First-principles data

crystal	symmetry	functional	result
Ag4Ca3Zn4	C2/m	DFT (r2SCAN)	4d orbital population per Ag atom (occupied states) 9.9; normalized first moment of the occupied Ag 4d projected density of states about E_F -5.20 eV; 3d orbital population per Zn atom (occupied states) 10; normalized first moment of the occupied Zn 3d projected density of states about E_F -7.48 eV
Li3Pd2Ga3	R3m	DFT (r2SCAN)	4d orbital population per Pd atom (occupied states) 9.3; normalized first moment of the occupied Pd 4d projected density of states about E_F -3.62 eV; 4s orbital population per Ga atom (occupied states) 1.2; normalized first moment of the occupied Ga 4s projected density of states about E_F -6.71 eV; 4p orbital population per Ga atom (occupied states) 2.4; normalized first moment of the occupied Ga 4p projected density of states about E_F -3.06 eV
AlGe3Sr2Zn4	P-4m2	DFT (r2SCAN)	3d orbital population per Zn atom (occupied states) 10; normalized first moment of the occupied Zn 3d projected density of states about E_F -7.78 eV; 3p orbital population per Al atom (occupied states) 2.7; normalized first moment of the occupied Al 3p projected density of states about E_F -3.07 eV; 4s orbital population per Ge atom (occupied states) 1.7; normalized first moment of the occupied Ge 4s projected density of states about E_F -8.76 eV
Ba2ScO3F	I4mm	DFT (r2SCAN)	2p orbital population per F atom (occupied states) 5.8; F 2p-band center vs. VBM (occupied states) -4.17 eV